Q: What does DFT (LDA) give for Ce2S2Te (I4/mmm)?
A: The magnetization M is 0.40 μ_B/atom.

Q: What does SOGGA give for Ni₄AgCu (Amm2)?
A: The magnetization M is 0.31 μ_B/atom.

Task: estimate the WC result for ordered Co₂Si₀.₅Ge₀.₅ (Pmc2₁).
Answer: magnetization M 0.18 μ_B/atom

Experiment gives LaFeO3 (orthorhombic perovskite, Pnma) a saturation moment per atom of 0.0088 μB (single crystal, in a saturating field, weak ferromagnetic moment of canted antiferromagnet).
Q: What does DFT-r2SCAN give for cubic LaFeO₃?
A: The magnetization M is 0.85 μ_B/atom.

Q: What does DFT-PBEsol give for Bi₂RuFeO₆ (C2/m)?
A: The magnetization M is 0.45 μ_B/atom.

Q: What does DFT-PBEsol give for Y₂Mn₃CoSi₄ (P4̄m2)?
A: The magnetization M is 0.48 μ_B/atom.

Q: What does SCAN+rVV10 give for Cr2S2ClI (Pmm2)?
A: The magnetization M is 1.00 μ_B/atom.

Q: What does WC give for ordered Ta₀.₅Nb₀.₅Co₂ (P6₃mc) (AFM, alternating (112̄0) planes)?
A: The magnetization M is 0.04 μ_B/atom.

Q: What does rMS-RPBEl give for ZrAl3-type MnPd₃?
A: The magnetization M is 1.24 μ_B/atom.

Task: estimate the DFT-PBEsol result for Fe₃Ir₂PdNi₆ (Pmm2) (+2.4% biaxial strain in (001), no Poisson relaxation).
Answer: magnetization M 1.13 μ_B/atom

Task: estimate the rev-vdW-DF2 result for V₂GaCl₆ (C2/m).
Answer: magnetization M 0.56 μ_B/atom

Task: estimate the DFT-r2SCAN result for Sc₃CoIn₂ (P4/mmm) (at a pressure of 10 GPa).
Answer: magnetization M 0.06 μ_B/atom

Task: estimate the PBEsol+SOC result for MgLa₂FeO₆ (C2/m).
Answer: magnetization M 0.20 μ_B/atom

Q: What does DFT-HSE06 give for TmCuGe (P6₃mc)?
A: The magnetization M is 0.67 μ_B/atom.

Q: What does DFT (LDA) give for NbFeBC (P4/nmm)?
A: The magnetization M is 0.36 μ_B/atom.

Q: What does DFT (LDA) give for FeV₂TeS₅ (Cm)?
A: The magnetization M is 0.21 μ_B/atom.